Formula & Symmetry & System & Theory & Cleavage energy [J/m2] \\
\hline
FeRhSe$_2$ & P$\bar{4}$m2, tetragonal & two-dimensional (2D) nanosheet, 1 monolayer & rVV10 & 0.5 \\
BiSbSe$_2$Te & P2$_1$/m, monoclinic & two-dimensional (2D) nanosheet, 1 monolayer & HSE06+D3 & 0.2 \\